DFT results

Task: estimate the DFT-HSE06 result for Sr2Li2CoO2S2 (I4/mmm, no. 139) (-0.75% strain applied along the [001] axis).
Answer: theoretical band gap 0.00 eV

Task: estimate the DFT-r2SCAN result for Sn4Ge3Pb2Si (R3m, no. 160).
Answer: theoretical band gap 0.00 eV

Task: estimate the rSCAN result for Ti3V3C4Si2 (P3m1, no. 156) (lattice parameters set to Ti3Ta3C4Si2 values).
Answer: theoretical band gap 0.00 eV

Q: What does DFT-HSE06 give for Cu4Pt intermetallic (C2/m, no. 12)?
A: The theoretical band gap is 0.00 eV.